an SnS-type monolayer of SnGeSSe (Ge and Se above, Sn and S below), in a form that is relaxed from a start with the two planes slid opposite ways, and the metals close together between the chalcogens, on the polar form's lattice by r²SCAN (remark: not checked against measurements) → E_tot w.r.t. the polar form 71.96 meV per 4-atom cell
SiGeSeTe in SnS-type monolayer form, Si and Se up, Ge and Te down, in a form with the cell's two metals shifted opposite ways, on the polar form's lattice by r²SCAN (remark: not checked against measurements; the gap closes away from the polar form, so it's sensitive to the k-mesh) → E_tot w.r.t. the polar form 282.00 meV per 4-atom cell
an SnS-type monolayer of SnSiSe2 (Si and Se above, Sn and Se below), in a form with no polar shift, on the polar form's lattice by r²SCAN (remark: not checked against measurements; the gap closes away from the polar form, so it's sensitive to the k-mesh) → E_tot w.r.t. the polar form 871.91 meV per 4-atom cell
an SnS-type monolayer of SnSiSeTe (Si and Se above, Sn and Te below), in a form that is relaxed from a start with the two planes slid opposite ways, and the metals close together between the chalcogens, on the polar form's lattice by r²SCAN (remark: not checked against measurements; the gap closes away from the polar form, so it's sensitive to the k-mesh) → E_tot w.r.t. the polar form -303.75 meV per 4-atom cell
PbSnSeTe in SnS-type monolayer form, Sn and Se up, Pb and Te down, in a form that is relaxed from a start with the two planes slid opposite ways, and the metals close together between the chalcogens, on the polar form's lattice by r²SCAN (remark: not checked against measurements) → E_tot w.r.t. the polar form 259.44 meV per 4-atom cell
an SnS-type monolayer of SnGeSe2 (Ge and Se above, Sn and Se below), in a form with no polar shift, on its own relaxed lattice by GGA-PBEsol (remark: not checked against measurements) → E_tot w.r.t. the polar form 35.96 meV per 4-atom cell
an SnS-type monolayer of SiS, in a form that is relaxed from a start with the two planes slid opposite ways, and the metals close together between the chalcogens, on the polar form's lattice by r²SCAN (remark: not checked against measurements; the gap closes away from the polar form, so it's sensitive to the k-mesh; the gap closes, so it's sensitive to the k-mesh) → E_tot w.r.t. the polar form -364.78 meV per 4-atom cell
SnS-type monolayer SnS, at +2% strain along the armchair axis with the other axis held, in a form that is relaxed from a start with the two planes slid opposite ways, and the metals close together between the chalcogens, on the polar form's lattice by r2SCAN+rVV10 (remark: not checked against measurements) → E_tot w.r.t. the polar form 343.63 meV per 4-atom cell
monolayer of GeSe isostructural with SnS, at +4% biaxial strain, in a form that is relaxed from a start with the two planes slid opposite ways, and the metals close together between the chalcogens, on the polar form's lattice by DFT-LDA (remark: not checked against measurements; the gap closes, so it's sensitive to the k-mesh) → E_tot w.r.t. the polar form 146.98 meV per 4-atom cell
SnS-type monolayer of PbGeS2 (Ge and S above, Pb and S below), lowest-energy configuration from a 2 × 2 cell search at the polar-phase lattice constants, P1 by r2SCAN+rVV10 (remark: not checked against measurements; only roughly relaxed, and may have returned to the polar or another known form) → E_tot w.r.t. the polar form -17.00 meV per 4-atom cell, absolute value of the vacuum-level step across it 1.43 V, thickness between the outermost atomic planes 2.81 Å
an SnS-type monolayer of SnGeS2 (Ge and S above, Sn and S below), in a form with the polar displacement turned along the zigzag axis, on the polar form's lattice by r²SCAN (remark: not checked against measurements) → E_tot w.r.t. the polar form 613.82 meV per 4-atom cell